Sn4S5Se3 (P3m1), freestanding sheet, N = 2 layers / PBE+D3(BJ) / cleavage energy 0.37 J/m2
AgCuAl2 (Imm2), (100) surface, 7.3 Å film / PET-MAD-S 1.6 (machine-learned potential) / surface energy γ 1.17 J/m2
w-aluminum nitride, neutral vacant Al site (Va_Al), 48-atom supercell at +2.4% equibiaxial strain parallel to (0001), N-rich growth conditions / MACE-MPA-0 (machine-learned potential) / formation energy 4.97 eV
gallium aluminum arsenide (GaAlAs2) (Cm), Si substituting for Ga (Si_Ga) (site 2 of 2), 1 out of 9 / revPBE (remark: doubtful: it includes the strain energy of another functional's geometry) / substitution energy 1.57 eV
indium aluminum gallium arsenide (In3AlGaAs5) (Cm) / r2SCAN (remark: doubtful: it includes the strain energy of another functional's geometry) / E_f -0.44 eV per atom
Ge2N2O(010) (Cmc21), 5.8 Å slab / PBE / CBM depth below vacuum 4.98 eV
lanthanum yttrium silicide (LaYSi) (I4/mmm), (100) surface, 4.4 Å slab / optB88-vdW / electron work function 1.75 eV
C15 Zn2Zr / r2SCAN / DOS within ~0.4 eV of EF 0.936 states/eV per atom